First-principles data

Task: estimate the r2SCAN result for Ba3Ru2O8 (R-3m).
Answer: E$_{form}$ -2.03 eV/atom

Task: estimate the r2SCAN+rVV10 result for Y$_2$PdAg (Fm-3m, No. 225).
Answer: E$_{form}$ -0.61 eV/atom

Q: What does SCAN give for AgO4Ra2ReS2 (No. 139) (remark: doubtful: it includes the strain energy of another functional's geometry)?
A: The E$_{form}$ is -1.67 eV/atom.

Task: estimate the PBEsol result for Nb$_2$AsP (Imm2, No. 44).
Answer: E$_{form}$ -0.92 eV/atom

Q: What does r2SCAN give for MoAl (Fd-3m, No. 227)?
A: The E$_{form}$ is -0.24 eV/atom.

Q: What does r2SCAN+rVV10 give for a 2D slab of AlGeTe$_3$ (Cmc2$_1$, No. 36) (1 layer)?
A: The E$_{form}$ is -0.17 eV/atom.

Q: What does PBEsol give for Au7Cu2 (P-62m)?
A: The E$_{form}$ is 0.01 eV/atom.

Task: estimate the SOGGA result for Ba$_2$CaAg$_2$S$_4$ (C2/m, No. 12) (remark: doubtful: it includes the strain energy of another functional's geometry).
Answer: E$_{form}$ -1.42 eV/atom

Q: What does r2SCAN give for V$_4$Cr$_5$ (C2/m, No. 12) (remark: doubtful: the reference from which the result counts may be unsound)?
A: The E$_{form}$ is 0.06 eV/atom.

Q: What does TPSS give for Pb$_3$SSe$_2$ (P2$_1$/m, No. 11) (remark: doubtful: it includes the strain energy of another functional's geometry)?
A: The E$_{form}$ is -0.57 eV/atom.

Task: estimate the optB86b-vdW result for MnZrS$_3$ (P2$_1$/m, No. 11) (remark: doubtful: it includes the strain energy of another functional's geometry).
Answer: E$_{form}$ -1.26 eV/atom

Q: What does BEEF-vdW give for V$_5$W$_4$Ru (P4/mmm, No. 123) (remark: doubtful: it includes the strain energy of another functional's geometry)?
A: The E$_{form}$ is -0.13 eV/atom.

Task: estimate the r2SCAN result for In$_5$Ga$_3$P$_4$As$_4$ (Cm, No. 8).
Answer: E$_{form}$ -0.38 eV/atom

Task: estimate the r2SCAN result for CdSnPSb (Cc, No. 9).
Answer: E$_{form}$ -0.11 eV/atom

Task: estimate the r2SCAN result for Nb$_2$NiPt (C2/m, No. 12).
Answer: E$_{form}$ -0.40 eV/atom

Q: What does HSE06 give for Fr$_3$IrF$_6$ (Fm-3m, No. 225)?
A: The E$_{form}$ is -2.34 eV/atom.